Q: What does DD-PBE0 on HSE06 geometries give for substitutional lithium on the gallium site (LiGa) in gallium nitride (GaN) (charge +1, spin 3/2, about Cs symmetry, nucleus: Ga with 4 N at 1.93 to 1.95 Å, 1.95 Å from the atom with the most spin) (remark: a lower, rearranged state exists; the ground state is unsure)?
A: The CQ(⁶⁹Ga) is 13.6 MHz and the spin density integrated over the atom's Voronoi cell is -0.006 electrons.